Simulation summary

r²SCAN+D3(BJ) predicts that a V_In (q = 0) center (next to 1 In and 3 Se) in trigonal In₃GaSe₃S in P3m1, trigonal (32-atom host supercell) has an average outward relaxation of the first-neighbor shell around the defect of 0.058 angstrom and a maximum displacement of a host atom from its unrelaxed position of 1.290 angstrom.
LDA predicts that a neutral Ga vacancy in zinc-blende GaP in F-43m (32-atom cell) has an average outward relaxation of the first-neighbor shell around the defect of -0.166 angstrom and a maximum displacement of a host atom from its unrelaxed position of 0.166 angstrom.
GGA-PBE gives a V_Si (q = 0) center (site 1 of 3) in open-framework elemental silicon (Si24) (36-atom host supercell) an average outward relaxation of the first-neighbor shell around the defect of -0.152 angstrom and a maximum displacement of a host atom from its unrelaxed position of 0.408 angstrom.
GGA-PBE gives a V_Ga (q = 0) center (site 2 of 2) in monoclinic GaAlP₂ in Cm, monoclinic (32-atom host supercell) an average outward relaxation of the first-neighbor shell around the defect of 0.002 angstrom and a maximum displacement of a host atom from its unrelaxed position of 0.083 angstrom.
GGA-PBE gives a neutral N-on-C antisite in Zr4CN3 in R-3m (32-atom cell) an average outward relaxation of the first-neighbor shell around the defect of 0.006 angstrom and a maximum displacement of a host atom from its unrelaxed position of 0.021 angstrom.
GGA-PBE gives a Pd_Co (q = 0) center in PdCoO₂ delafossite (28-atom host supercell) an average outward relaxation of the first-neighbor shell around the defect of 0.102 angstrom and a maximum displacement of a host atom from its unrelaxed position of 0.103 angstrom.
GGA-PBE predicts that a Si_Pt (q = 0) center in orthorhombic platinum monosilicide (32-atom host supercell) has an average outward relaxation of the first-neighbor shell around the defect of 0.019 angstrom and a maximum displacement of a host atom from its unrelaxed position of 0.259 angstrom.
GGA-PBEsol predicts that a V_S (q = 0) center in hexagonal TaPbS₂ in P6₃/mmc, hexagonal (32-atom host supercell) has an average outward relaxation of the first-neighbor shell around the defect of -0.093 angstrom and a maximum displacement of a host atom from its unrelaxed position of 1.490 angstrom.
PBE+D3(BJ) gives a V_Mo (q = 0) center (site 2 of 3) in monoclinic MoSSe in Cm, monoclinic (27-atom host supercell) an average outward relaxation of the first-neighbor shell around the defect of -0.022 angstrom and a maximum displacement of a host atom from its unrelaxed position of 0.241 angstrom.
GGA-PBE predicts that a V_Ir (q = 0) center in tetragonal IrPdGe in P4/nmm, tetragonal (24-atom host supercell) has an average outward relaxation of the first-neighbor shell around the defect of -0.063 angstrom and a maximum displacement of a host atom from its unrelaxed position of 0.224 angstrom.
GGA-PBE predicts that a V_Ca (q = 0) center in tetragonal CaMnSi in P4/nmm, tetragonal (24-atom host supercell) has an average outward relaxation of the first-neighbor shell around the defect of -0.012 angstrom and a maximum displacement of a host atom from its unrelaxed position of 0.154 angstrom.
GGA-PBEsol gives a V_Sc (q = 0) center in trigonal ScAl₃O₆ in P3̄m1, trigonal (40-atom host supercell) an average outward relaxation of the first-neighbor shell around the defect of 0.153 angstrom and a maximum displacement of a host atom from its unrelaxed position of 0.153 angstrom.
PBE+D3(BJ) gives a V_Bi (q = 0) center (next to 2 Se and 4 Te) in triclinic BiSbSeTe₂ in P1, triclinic (30-atom host supercell) an average outward relaxation of the first-neighbor shell around the defect of -0.091 angstrom and a maximum displacement of a host atom from its unrelaxed position of 0.363 angstrom.
GGA-PBE gives a V_Ge (q = 0) center (site 1 of 5) in hexagonal Ge₅Si in P6₃mc, hexagonal (36-atom host supercell) an average outward relaxation of the first-neighbor shell around the defect of -0.396 angstrom and a maximum displacement of a host atom from its unrelaxed position of 0.416 angstrom.
GGA-PBE gives a V_Si (q = 0) center in alpha-cristobalite silicon(IV) oxide in P4₁2₁2, tetragonal (24-atom host supercell) an average outward relaxation of the first-neighbor shell around the defect of -0.154 angstrom and a maximum displacement of a host atom from its unrelaxed position of 0.516 angstrom.
GGA-PBEsol predicts that a Cu_Ge (q = 0) center in hexagonal Cu₃Ge (tricopper germanide) in P6̄m2, hexagonal (36-atom host supercell) has an average outward relaxation of the first-neighbor shell around the defect of -0.044 angstrom and a maximum displacement of a host atom from its unrelaxed position of 0.074 angstrom.
GGA-PBEsol gives a Cd_Zn (q = 0) center in rhombohedral MgCd₂ZnO₄ in R3m, rhombohedral (32-atom host supercell) an average outward relaxation of the first-neighbor shell around the defect of 0.170 angstrom and a maximum displacement of a host atom from its unrelaxed position of 0.244 angstrom.
GGA-PBEsol gives a Sb_As (q = 0) center in tetragonal Al₂SbAs in P4̄m2, tetragonal (32-atom host supercell) an average outward relaxation of the first-neighbor shell around the defect of 0.152 angstrom and a maximum displacement of a host atom from its unrelaxed position of 0.153 angstrom.
r²SCAN gives a Se_Sn (q = 0) center (next to 6 S) in monoclinic TiSn₃S₇Se in Cm, monoclinic (24-atom host supercell) an average outward relaxation of the first-neighbor shell around the defect of -0.038 angstrom and a maximum displacement of a host atom from its unrelaxed position of 0.085 angstrom.
r²SCAN predicts that a Nb_Ti (q = 0) center (site 2 of 2) in rhombohedral Ti₂TaNbC₄ in R3m, rhombohedral (32-atom host supercell) has an average outward relaxation of the first-neighbor shell around the defect of 0.019 angstrom and a maximum displacement of a host atom from its unrelaxed position of 0.020 angstrom.
GGA-PBE gives a V_Al (q = 0) center in rhombohedral GaAlNP in R3m, rhombohedral (28-atom host supercell) (remark: doubtful: the result may have an error that comes from the set-up or the analysis) an average outward relaxation of the first-neighbor shell around the defect of 0.133 angstrom.
r²SCAN predicts that a V_Ge (q = 0) center in monoclinic Si₃C₂Ge in P2₁, monoclinic (24-atom host supercell) has an average outward relaxation of the first-neighbor shell around the defect of -0.192 angstrom and a maximum displacement of a host atom from its unrelaxed position of 0.347 angstrom.
GGA-PBE predicts that a V_Sn (q = 0) center in orthorhombic HfSnO₄ in Cmmm, orthorhombic (24-atom simulation cell, +1.6% equibiaxial strain parallel to (100), a {110} plane of the underlying tetragonal lattice) has an average outward relaxation of the first-neighbor shell around the defect of 0.238 angstrom and a maximum displacement of a host atom from its unrelaxed position of 0.491 angstrom.
GGA-PBE gives a V_Ge (q = 0) center (site 9 of 9) in trigonal Ge₃Si in P3m1, trigonal (36-atom host supercell) an average outward relaxation of the first-neighbor shell around the defect of -0.622 angstrom and a maximum displacement of a host atom from its unrelaxed position of 2.332 angstrom.
GGA-PBEsol gives a V_O (q = 0) center (next to 1 Ge and 2 Si) in orthorhombic GeSiO₄ in Cmmm, orthorhombic (24-atom simulation cell, -1.5% equibiaxial strain parallel to (001), a {001} plane of the underlying tetragonal lattice) an average outward relaxation of the first-neighbor shell around the defect of -0.166 angstrom and a maximum displacement of a host atom from its unrelaxed position of 0.679 angstrom.
GGA-PBE gives a V_S (q = 0) center (site 1 of 2) in orthorhombic K₅RbS₆ in Amm2, orthorhombic (36-atom host supercell) an average outward relaxation of the first-neighbor shell around the defect of -0.577 angstrom and a maximum displacement of a host atom from its unrelaxed position of 0.578 angstrom.
GGA-PBEsol predicts that a V_O (q = 0) center in tetragonal LiAlO₂ (lithium aluminium oxide) in P4₁2₁2, tetragonal (32-atom host supercell) has an average outward relaxation of the first-neighbor shell around the defect of 0.011 angstrom and a maximum displacement of a host atom from its unrelaxed position of 0.266 angstrom.
GGA-PBE gives a V_Ta (q = 0) center in monoclinic TaNbO₅ in P2₁/m, monoclinic (28-atom host supercell) an average outward relaxation of the first-neighbor shell around the defect of -0.108 angstrom and a maximum displacement of a host atom from its unrelaxed position of 1.263 angstrom.
GGA-PBE predicts that a V_N (q = 0) center (site 1 of 2) in β-trigermanium tetranitride in P6₃/m, hexagonal (28-atom host supercell) has an average outward relaxation of the first-neighbor shell around the defect of -0.101 angstrom and a maximum displacement of a host atom from its unrelaxed position of 0.103 angstrom.
r²SCAN predicts that a neutral Ni vacancy in nickeline (NiAs) in P63/mmc (32-atom cell) has an average outward relaxation of the first-neighbor shell around the defect of -0.037 angstrom and a maximum displacement of a host atom from its unrelaxed position of 0.130 angstrom.
GGA-PBE gives a V_N (q = 0) center (site 1 of 2) in monoclinic AuAlC₂N₄ in C2/m, monoclinic (24-atom host supercell) an average outward relaxation of the first-neighbor shell around the defect of 0.064 angstrom and a maximum displacement of a host atom from its unrelaxed position of 0.605 angstrom.
GGA-PBEsol predicts that a neutral As vacancy in Ga2NAs in P-4m2 (32-atom cell) has an average outward relaxation of the first-neighbor shell around the defect of -0.315 angstrom and a maximum displacement of a host atom from its unrelaxed position of 0.504 angstrom.